First-principles data

Calculations on NbTi2RuN4 (P3m1) with PBEsol (remark: doubtful) yield a resistivity ρ at 300 K of 132.4 micro-ohm cm.

Calculations on Mn2Fe (C2/c) with PBEsol yield a V/N of 10.1 Å^3/atom.

With AM05, we obtain for intermetallic HfAu (P4/mmm) a V/N of 18.5 Å^3/atom.

With r²SCAN, we obtain for Pb2SnS3 (lead tin sulfide) (Pmmn) a V/N of 26.5 Å^3/atom.

With r²SCAN, we obtain for HfGe (hafnium germanide) (P6_3/mmc) (input structure: wurtzite (B4)) an electronic DOS in a window of about ±0.2 eV centered on the Fermi energy of 0.154 states/eV per atom, a polarization-averaged intraband plasma energy of 2.227 eV, a Drude plasma frequency for light polarized in the basal plane of 1.641 eV, a bare c-axis plasma frequency ω_p,c of 3.080 eV, a mean ρ_0 × λ over crystal directions of 61.13 10⁻¹⁶ Ω m² and a basal-plane ρλ of 100.4 10⁻¹⁶ Ω m².

With BEEF-vdW, we obtain for ordered PbSbO2Br0.5Cl0.5 (Amm2) (ε_[001] = -0.8%, uniaxial) a V/N of 20.6 Å^3/atom.

Calculations on AgAsLu2Se2 (I-4m2) with r²SCAN yield a calculated energy band gap of 1.57 eV.

With PBEsol, we obtain for beryllium (P6_3/mmc) (sheared by +5.4% between the [0001] and [11-20] axes) a resistivity ρ at 300 K of 3.8 micro-ohm cm. As measured, unstrained Be (hexagonal, P63/mmc) has a resistivity of 4 μΩ cm.

Calculations on intermetallic SrHfPt (P4/nmm) with SevenNet-l3i5 (machine-learned potential) yield an enthalpy of formation of -0.70 eV/atom.

With MEAM (force field), we obtain for intermetallic MnCo (Pmma) (+1% (001) biaxial strain) (remark: without LO-TO splitting) a highest Γ-point phonon frequency of 245 1/cm.

With r²SCAN+rVV10, we obtain for ZnFeSb (P4/nmm) (on the lattice of CuFeSb) a net magnetization of 0.92 μB/atom.

Calculations on intermetallic TiAu2 (I4/mmm) with PET-OMat-S (machine-learned potential) yield an enthalpy of formation of -0.47 eV/atom.

With r²SCAN+D3(BJ), we obtain for SbScSe3 (P2_1/m) (remark: without LO-TO splitting) a highest Γ-point phonon frequency of 269 1/cm.

With SevenNet-0 (machine-learned potential), we obtain for chalcopyrite AuInTe2 a V/N of 34.9 Å^3/atom.

Calculations on ordered InP0.25Sb0.75 (R3m) with optB86b-vdW (remark: doubtful: it includes the strain energy of another functional's geometry) yield an enthalpy of formation of -0.05 eV/atom.

Calculations on Cu2MgO2Se2Sr2 (I4/mmm) with HSE06 yield a Debye temperature from elastic wave velocities of 377.0 K.

Calculations on CGe3Si2 (P3m1) with HSE06 (remark: without LO-TO splitting) yield a highest Γ-point phonon frequency of 762 1/cm.

Calculations on intermetallic SrScZn4 (Pmmm) (cell parameters taken from CaScZn4) with PBEsol yield a mean nearest-neighbour (NN) spacing of 2.620 Å and an average of the 14 shortest interatomic distances from the Sr site of 3.117 Å.

Calculations on Ba2LaS3 (barium lanthanum sulfide) (P-3m1) (cell parameters taken from Ca2LaS3) with LDA (VWN) yield an electronic DOS in a window of about ±0.2 eV centered on the Fermi energy of 0.263 states/eV per atom.

With PBEsol, we obtain for Hf2N2S (P-3m1) (ε_[0001] = +0.75%, uniaxial) a total energy per atom referenced to zero strain of 0.499 meV/atom and a uniaxial stress (tension positive) of 1.733 GPa.

Calculations on BeCuAlSe3 (beryllium copper aluminum selenide) (Cm) with r²SCAN yield a bulk elastic modulus of 74 GPa.

With r²SCANh, we obtain for In7P4Sb3 (R3m) a calculated energy band gap of 0.00 eV.

Calculations on intermetallic TiCuAl (Imma) with PBEsol yield a bulk elastic modulus of 135 GPa.

Calculations on barium metatantalate (P-31m) with PBEsol yield a mean long-wavelength refractive index of 2.012 and a signed birefringence (n_ε − n_ω) of -0.275.